| Crystal | Theory | E − E_hcp [meV per atom] |
|---|---|---|
| beta-Zr | MEAM (force field) | 18.93 |